Calculated properties

the gas-phase dissociative electron attachment e⁻ + SnF2Br2 → SnF2Br⁻ + Br by B2GP-PLYP-D3(BJ)//ωB97X-D3(BJ) (remark: not checked against measurements) => minimum energy thermochemically required for the reaction at 0 K -1.12 eV